Calculations on P4/mmm CoPt(001) on I4/m Ba2CaWO6(110) with r2SCAN+rVV10 with HSE06 band edges (remark: this method failed a lab check: a barrier's change between two metals on one substrate) yield an electron Schottky barrier of 0.86 eV and a hole Schottky barrier of 3.39 eV. Calculations on the InP0.625Sb0.375/AlSb heterojunction (substrate: In0.0625Al0.9375Sb(001)) with HSE06+SOC yield a barrier height for electrons going from the first layer to the second layer of 1.019 eV, a barrier height for holes going from the first layer to the second layer of 0.036 eV, a calculated band gap of the first layer of 0.450 eV and a calculated band gap of the second layer of 1.504 eV. Calculations on Pa-3 PtAs2(100) on Amm2 KNbO3(010) with r2SCAN+rVV10 yield a work of separation (WoS) of 0.50 J m-2, a shortest distance across the interface of 1.81 Å and an interface dipole barrier of 0.96 eV. With r2SCAN+rVV10 with HSE06 band edges, we obtain for AlP (111)A [F-43m] with an Ag3AsS4 (010) [Pmn21] overlayer a barrier height for holes going from the film to the substrate of -0.22 eV and a barrier height for electrons going from the substrate to the film of -0.90 eV.